Crystal, Space group, Method, Remark, Result
CsLiS, R-3m, r2SCAN, doubtful, orientationally averaged effective hole mass (harmonic average) 2.308 m_e
InGaSSe, "C2/m, monoclinic", r2SCAN, -, orientationally averaged effective hole mass (harmonic average) 0.433 m_e
ordered WS1.5Te0.5, "Pm, monoclinic", r²SCAN+rVV10, -, orientationally averaged effective hole mass (harmonic average) 0.849 m_e
Ti3Pt3Ge2Sn, "I-4m2, tetragonal", TASK, -, orientationally averaged effective hole mass (harmonic average) 0.583 m_e
Na3InI3Cl3, "P1, triclinic", r²SCAN+D3(BJ)-ATM, doubtful, orientationally averaged effective hole mass (harmonic average) 1.147 m_e
Li2HgSe, "Fm-3m, cubic", r2SCAN, -, orientationally averaged effective hole mass (harmonic average) 0.107 m_e
Ag4Zn2Si2Se7S, "P1, triclinic", r2SCAN, doubtful, orientationally averaged effective hole mass (harmonic average) 0.672 m_e
Ba3In4O9, "R3, rhombohedral", r²SCAN+D3(BJ)-ATM, doubtful, orientationally averaged effective hole mass (harmonic average) 1.655 m_e
BaRaPb2F8, "P4/mmm, tetragonal", PBEsol, -, orientationally averaged effective hole mass (harmonic average) 2.668 m_e; G_H 23.57 GPa; VRH Young's modulus 63.25 GPa; highest zone-center phonon frequency of the computed cell 323.4 cm-1; mixing enthalpy with respect to Pm-3m BaRa3F8 and Pm-3m BaPb3F8 8.601 meV atom⁻¹; ν_VRH 0.342
B4AsP3, "Cm, monoclinic", PBEsol, -, orientationally averaged effective hole mass (harmonic average) 0.350 m_e; G_H 154.2 GPa; VRH Young's modulus 351.3 GPa; highest zone-center phonon frequency of the computed cell 785.0 cm-1; mixing enthalpy with respect to P63mc BAs and P63mc BP 12.25 meV atom⁻¹; ν_VRH 0.140
Fr2KScBr2Cl4, "I4/mmm, tetragonal", r2SCAN, doubtful, orientationally averaged effective hole mass (harmonic average) 1.991 m_e
Be4SO7, F-43m, PBEsol+D3, doubtful, orientationally averaged effective hole mass (harmonic average) 1.381 m_e
PoGa2S4, "I4/m, tetragonal", TASK, doubtful, orientationally averaged effective hole mass (harmonic average) 1.158 m_e
Ba4SSe3, P4/mmm, r2SCAN, -, orientationally averaged effective hole mass (harmonic average) 0.565 m_e
CaSbO2Cl, "P21/m, monoclinic", r2SCAN, -, orientationally averaged effective hole mass (harmonic average) 1.224 m_e
Cs2BaCl4, "I4/mmm, tetragonal", PBEsol+D3(BJ), doubtful, orientationally averaged effective hole mass (harmonic average) 2.429 m_e
Sc2InY2N5, "C2/m, monoclinic", PBEsol, -, "orientationally averaged effective hole mass (harmonic average) 0.549 m_e; G_H 118.3 GPa; VRH Young's modulus 291.4 GPa; ν_VRH 0.232; speed of sound (longitudinal, polycrystalline) 7.576 km/s"
Rb3ClBr2, "P-3m1, trigonal", r2SCAN, -, orientationally averaged effective hole mass (harmonic average) 1.985 m_e
Sr2YAuO6, "Fm-3m, cubic", r2SCAN, doubtful, orientationally averaged effective hole mass (harmonic average) 2.192 m_e
CsBiSeS, "Cm, monoclinic", OFR2, -, orientationally averaged effective hole mass (harmonic average) 1.634 m_e
Mg2HgZnSe4, "P-4m2, tetragonal", BEEF-vdW, -, orientationally averaged effective hole mass (harmonic average) 0.326 m_e; G_H 16.30 GPa; VRH Young's modulus 43.51 GPa; elastic stiffness coefficient c11 71.08 GPa; elastic stiffness coefficient c12 23.62 GPa
Zn6SeSTe4, "I222, orthorhombic", r²SCAN+rVV10, -, orientationally averaged effective hole mass (harmonic average) 0.336 m_e
Al2ScGaN4, "R3m, rhombohedral", PBEsol, -, orientationally averaged effective hole mass (harmonic average) 0.673 m_e; G_H 158.0 GPa; VRH Young's modulus 388.4 GPa; elastic stiffness coefficient c11 494.7 GPa; elastic stiffness coefficient c12 131.3 GPa
La2YLuO6, "P-6m2, hexagonal", r²SCAN+D3(BJ), -, orientationally averaged effective hole mass (harmonic average) 1.700 m_e; highest zone-center phonon frequency of the computed cell 630.5 cm-1; mixing enthalpy with respect to P-6m2 LaYO3 and P-6m2 LaLuO3 1.999 meV atom⁻¹